Calculations on an In atom (bonded to 6 O; 2.59 Å from the defect) at interstitial H (charge +1; as a hydroxyl; nearest metals Zn at 2.2 Å, In at 2.5 Å, In at 2.6 Å, Ga at 2.6 Å and In at 2.7 Å) in amorphous InGaZnO4 with r2SCAN meta-GGA (remark: such values missed their lab check, which had only other elements; a learned potential made the glass) yield a ¹¹⁵In NMR quadrupolar coupling parameter C_Q of -151 MHz and an EFG asymmetry parameter η of 0.73.